Simulation summary

RPBE ΔSCF on r2SCAN+rVV10 geometries run on clean Cu(111), F atom (bonded to C; one of 6 alike) of intact adsorbed hexafluoroacetylacetone (enol), areal coverage of 1.14 per square nanometer (remark: its lab check passed, but had no case like this) finished: F 1s BE (vs. EF, one-point calibration to experiment) = 687.29 eV
RPBE on r2SCAN geometries run on NiAl [Pm-3m], Li migration by the vacancy mechanism, on Al's site, paired with a vacancy of Al, rich limits set by the pure elements or spontaneous vacancies, ignoring other compounds (remark: the same calculation in r2SCAN missed its lab check; an upper bound; diffusion in real samples may be far faster) finished: activation energy for diffusion including vacancy formation in the nickel-rich limit = 2.61 eV, activation energy for diffusion including vacancy formation in the aluminum-rich limit = 3.65 eV
HSE06 ΔSCF on r2SCAN geometries run on a-In-Zn-O (cation ratio In:Zn = 1:5), O atom (neighbours Zn at 1.93 Å (which has 4 O), Zn at 1.97 Å (4 O), In at 2.08 Å (5 O)), defect-free, melt-quenched sample 1 (remark: not checked against measurements; a learned potential made the glass) finished: core-electron binding energy shift ΔCEBE of O 1s from the O mean in the defect-free film = -0.31 eV
BEEF-vdW on rescaled rev-vdW-DF2 geometries run on Zn_Co in CoSi(100) (Co/Si-terminated, site depth 0.9 Å), structural relaxation displaces zinc from the site (remark: the same calculation in rev-vdW-DF2 missed its lab check on pure metals; the clean slab may be magnetic) finished: Zn_Co defect formation energy (μ_Zn from solid Zn, μ_Co from ferromagnetic bulk Co) = 0.98 eV
transition-state theory on r2SCAN+rVV10 run on single Ru adatom on a pseudomorphic Pt monolayer on Ru(0001) (remark: not checked against measurements; the added element's arrangement is assumed) finished: jump rate per path along the easiest diffusion direction at 25 °C = 1.7e+10 s⁻¹, jump rate per path along the easiest diffusion direction at 100 °C = 4.3e+10 s⁻¹
r2SCAN ΔSCF run on c-elemental silicon, oxygen in an interstitial position paired with lithium in an interstitial position, charge +1, atom: Li with 1 O at 1.87 Å and 7 Si at 2.49 to 2.84 Å, part of the defect (remark: such values missed their lab check, which had only other elements; one k-point can split like atoms by about 0.3 eV) finished: Li 1s binding energy minus that of interstitial lithium in charge state +1 = 0.05 eV, initial-state contribution to the Li 1s core-level shift relative to interstitial Li in charge state +1 = -0.24 eV, final-state relaxation contribution to the Li 1s BE shift (reference: Li interstitial at charge +1) = 0.29 eV
ωB97M-V/SMD//B3LYP-D4 run on Si–N bond cleavage by H3PO4 at Si(NH2)2-NH in the Si(NH2)2NH(SiH2NH) ring (silicon nitride cluster model) in aqueous solution, associative attack at 1 molar etchant, with 3 more water molecules included explicitly (remark: this method missed its lab check; the change with temperature is unreliable; ωB97M-V's Si-N barriers are far below those from measured etch rates) finished: Gibbs free energy barrier at 80 °C (largest rise from the reactants or any preceding minimum) = 21.7 kJ/mol, log10 of the per-bond transition state theory rate in s⁻¹ at 80 °C in 1 M etchant = 9.7, Gibbs free energy barrier at 160 °C (largest rise from the reactants or any preceding minimum) = 38.3 kJ/mol, log10 of the per-bond transition state theory rate in s⁻¹ at 160 °C in 1 M etchant = 8.3
r2SCAN with HSE06 band edges run on CuAu-I Ga0.5Al0.5As, chromium-for-aluminum substitution, ordered structure, atoms exchanged with the bulk elements (remark: not checked against measurements) finished: defect formation energy with EF halfway between the VBM and CBM = 1.91 eV, q minimizing the formation energy E_f(q) at EF = Eg/2 above the VBM = 0.00 e
LAK ΔSCF on r2SCAN geometries run on amorphous In-Ga-Zn-O (In:Ga:Zn = 1:3:2), Ga atom (with a share of the trapped electrons; neighbours O at 1.85, 1.89 and 1.95 Å; nearest metal Ga at 2.54 Å; 2.38 Å from the defect) at interstitial H (charge -1; as a hydroxyl; nearest metals Ga at 2.4 Å, In at 2.7 Å, In at 2.8 Å, Ga at 3.1 Å and Zn at 3.4 Å) (remark: not checked against measurements; a learned potential made the glass; metals trap two of the electrons, and in HSE06 such forms are almost never as stable as charge +1; without the cell's charged background, about 0.2 eV higher per unit of positive charge) finished: core-electron binding energy shift ΔCEBE of Ga 2p from the Ga mean in the defect-free film = -0.51 eV
r2SCAN+rVV10 run on (001)-stacked superlattice of MgO and BeO, both in the sodium chloride structure, layer thicknesses of 5 and 1 cation planes, stress-free P21 structure (remark: not checked against measurements; functionals give different space groups) finished: average bond length at the Mg sites = 2.088 angstrom, length of the shortest bond to any magnesium atom = 1.988 angstrom, effective number of nearest neighbors around Mg = 5.9, maximum displacement of magnesium atoms from their ideal sites = 0.13 angstrom, average bond length at the Be sites = 1.592 angstrom, length of the shortest bond to any beryllium atom = 1.557 angstrom
r2SCAN+rVV10 run on copper cluster (n = 4) on a bare GaAs(110) substrate (remark: this method missed its lab check; reactions weren't searched for, so a lower one may exist) finished: energy of the surface-bond-breaking configuration relative to the lowest-energy intact configuration = -0.08 eV
HSE06 run on indium gallium zinc oxide [P2/m], gallium-site vacancy, Ga and Zn ordered in rows, charge -2, spin 1/2, about Cs symmetry, nucleus: O with 3 In at 2.09 to 2.10 Å, 3.22 Å from the atom with the most spin (remark: this charge is never the stable one; a lower, rearranged state exists; the state is in doubt) finished: oxygen-17 hyperfine interaction tensor eigenvalue closest to zero = -1.39 MHz, ¹⁷O A-tensor eigenvalue of intermediate magnitude = -1.44 MHz, oxygen-17 hyperfine interaction tensor eigenvalue farthest from zero = -11.9 MHz, A_iso^core(¹⁷O) = 2.81 MHz
PBEsol ΔSCF on r2SCAN+rVV10 geometries run on pristine TiN (100) facet, As atom (bonded to 3 H, and to Ti of the surface) of intact adsorbed AsH3, areal coverage of 0.86 per square nanometer (remark: its lab check passed, but had no case like this; its calibration, in a metal, may not carry over) finished: As 3d5/2 BE (vs. EF, one-point calibration to experiment) = 43.57 eV
PBE0-D3(BJ)//ωB97X-D3(BJ) run on gas-phase dissociation ZnEt2(PMe3) → ZnEt2 + PMe3 (remark: not checked against measurements) finished: 0 K bond dissociation energy = 0.41 eV
PBEsol run on AlN(10-10) with all Al on-top sites singly occupied by NH2 and all N on-top sites by H, band of the rock of CH3 bonded to Si (mixed with the antisymmetric Si-C stretch of CH3 bonded to Si; the 3rd highest in wavenumber of 3 such; 2 modes per cell) at the reacting site after the step N-H* + SiMe3(NMe2) → N-SiMe3* + HNMe2, 0.9 nm² per periodic cell (remark: not checked against measurements; the product may have lower forms; rough, from few k-points) finished: in-plane IR intensity per cell (x + y) = 37 km/mol
rev-vdW-DF2 run on C2H4/Ir(211) finished: ΔZPE of adsorption = 0.04 eV, Bader charge on the adsorbate (net) = -0.10 e, adsorption-induced work function shift Δφ for a surface area of 1.09 nm² per adsorbate = -0.40 eV, highest unscaled harmonic adsorbate frequency ω_max = 3021 cm⁻¹
transition-state theory on PBEsol with r2SCAN+rVV10's prefactor run on single copper adatom at a close-packed step of Mo(110) (remark: the same calculation in r2SCAN+rVV10 missed its lab check on barriers) finished: step-edge diffusion hop rate per path along the lower side of the step at 25 °C = 1.7e+06 s⁻¹, step-edge diffusion hop rate per path along the lower side of the step at 100 °C = 3e+07 s⁻¹, step-edge diffusion hop rate per path along the lower side of the step at 250 °C = 8e+08 s⁻¹, step-edge diffusion hop rate per path along the lower side of the step at 400 °C = 4.9e+09 s⁻¹
ωB97M-V//r2SCAN+rVV10 run on bulk NiCl2 crystal [R-3m], etch reaction NiCl2(s) + 2 CNCH3(g) → NiCl2(CNCH3)2(g) (remark: only r2SCAN+rVV10 has a lab check's verdict; another spin state is close in energy) finished: net reaction energy per atom removed = 0.49 eV
detailed balance with unit sticking on optB88-vdW//rev-vdW-DF2 run on SiHF3 on Si-terminated RhSi(011) in the MnP structure, indexed with b < a < c (remark: the same calculation in rev-vdW-DF2 missed its lab check on binding energies) finished: log₁₀ of the desorption rate coefficient in s⁻¹ at 200 °C = 12.2, log₁₀ of the desorption rate coefficient in s⁻¹ at 300 °C = 12.6, log₁₀ of the desorption rate coefficient in s⁻¹ at 400 °C = 12.8
r2SCAN + one-dimensional multiphonon theory with HSE06 coupling run on monoclinic hafnium(IV) oxide, bromine-for-oxygen substitution, O site with Hf coordination number 3 and average bond distance 2.08 Å, supercell moment 1 μB for charge 0, 0 μB for charge -1 (remark: one charge would lose its carrier to a band; near or past the s-wave limit, so it only shows fast capture; such values missed their lab check badly, and real capture can be far faster) finished: direct nonradiative multiphonon electron capture cross section at T = 300 K, initial charge state 0 = 3.6e-16 cm²
PBEsol run on wurtzite Zn0.67Mg0.33O with Li on 4.17% of the cation sites and compensating vacancies on 2.08% of the O sites, stress-free, one quasi-random Zn30Mg16Li2O47 cell (remark: not checked against measurements) finished: clamped static relative permittivity perpendicular to the c axis = 7.76, εzz (static, z ∥ c) at constant strain = 9.03
r2SCAN with a full core hole run on amorphous In-Ga-Zn-O (In:Ga:Zn = 1:1:2), O atom (neighbours Ga at 1.84 Å (which has 4 O), Zn at 2.06 Å (5 O), Zn at 2.08 Å (5 O), Zn at 2.15 Å (4 O)), quenched sample no. 3, free of defects, convolved with a 1 eV broadening function, energies calibrated on the observed peak of ZnO (remark: such values missed their lab check; a learned potential made the glass) finished: O K-edge XANES onset energy at σ = 0.25 Mb = 532.10 eV, center of gravity of the O K-edge absorption from 528 to 548 eV = 538.34 eV, oxygen K-edge absorption peak energy (1st of 2 peaks) = 535.9 eV, position of the 2nd of 2 oxygen K-edge absorption peaks = 540.2 eV
r²SCAN run on O-site F in amorphous Ga-Zn mixed oxide ([Ga]:[Zn] = 1:5), replacing O that was bonded to Zn at 1.90, 1.95, 1.99 and 2.06 Å, Fermi energy at the conduction band edge, with respect to ½F2 and ½O2 (remark: a learned potential made the glass; not checked against measurements; one site in one model; includes a lasting rearrangement of the glass) finished: formation energy of the defect in the -1 charge state = 0.52 eV
binary-encounter-Bethe (BEB) theory on Hartree-Fock orbitals with an ωB97M-V threshold run on gaseous SiMe2(SH), name: dimethyl(sulfanyl)silicon (remark: not checked against measurements) finished: total electron-impact ionization cross section at 50 eV = 13.0 Å², total electron-impact ionization cross section at 70 eV = 13.3 Å², total electron-impact ionization cross section at 100 eV = 12.6 Å², total electron-impact ionization cross section at 200 eV = 9.52 Å², total electron-impact ionization cross section at 500 eV = 5.38 Å², total electron-impact ionization cross section at 1000 eV = 3.21 Å²